{"formula": "La2Ni2I", "sg": "#187", "case": "(11-20) surface plane, slab thickness = 8.1 Å", "xc": "PBEsol", "density of states within about 0.2 eV of the Fermi level [states/eV per atom]": 1.139}
{"formula": "InGaAl2Sb4", "sg": "#160", "case": "(11-20) surface plane, slab thickness = 8.8 Å", "xc": "PBEsol", "mean distance to the nearest neighbour [Å]": 2.676, "distance between the film's outermost nuclei [Å]": 7.681, "shortest distance between two atoms [Å]": 2.631}
{"formula": "SnGeO4", "sg": "#30", "case": "V_Ge (q = 0), 24 atoms per supercell", "xc": "HSE06", "calculated widest gap near the Fermi level [eV]": 1.426, "calculated gap between filled and empty levels [eV]": 1.179, "net spin moment of the cell [μB]": 4, "largest spin moment on one atom [μB]": 0.669}
{"formula": "ferroelectric orthorhombic HfO2", "case": "(100) surface plane, slab thickness = 5.2 Å", "xc": "LDA", "electron affinity [eV]": 3.68, "measured": "HfO2 (phase not stated): electron affinity = 2.5 eV"}